CdSiAsP [I212121], interstitial H
functional: r2SCAN with HSE06 band edges
(+/-) transition level above the valence band: 1.18 eV
(+/-) transition level below the conduction band: 0.67 eV

orthorhombic Ca<sub>2</sub>Cu<sub>5</sub>Al<sub>5</sub>(001) [Pmmm], terminated by CaAl over Cu and, on the other side, terminated by Cu over 2 Al
functional: r²SCAN
mean surface energy γ: 1.21 J/m²
average of the principal surface stresses (mean of both faces, tension positive): 0.8 N/m